DFT results

## MgCo2B2 in I4/mmm
DFT-r2SCAN results
resistivity ρ at 300 K: 10.9 μΩ-cm

## ScTe in P63/mmc
DFT-r2SCAN results
resistivity ρ at 300 K: 81.8 μΩ-cm

## Cu3In2Al in P6/mmm
DFT-PBEsol results
resistivity ρ at 300 K: 9.0 μΩ-cm

## HfMoB2 in Amm2
DFT-PBEsol results
resistivity ρ at 300 K: 16.0 μΩ-cm

## HfTiInN in P-3m1
DFT-PBEsol results
resistivity ρ at 300 K: 30.9 μΩ-cm

## Ni3TlIn2 in P6/mmm
DFT-r2SCAN results
resistivity ρ at 300 K: 8.8 μΩ-cm

## MgPd5Se in P4/mmm
DFT-r2SCAN results
resistivity ρ at 300 K: 27.3 μΩ-cm

## YbGa in Pm-3m
DFT-PBEsol results
resistivity ρ at 300 K: 18.2 μΩ-cm